compound, method, remark, Nb_Ru–V_Ru pair migration barrier along [0001] [eV], Nb_Ru–V_Ru pair migration barrier along [4-510] [eV]
Nb diffusion along the Σ7 (21-30)[0001] symmetric tilt grain boundary in hcp Ru, GGA-PBEsol, the same calculation in r2SCAN missed its lab check, 2.53, 3.12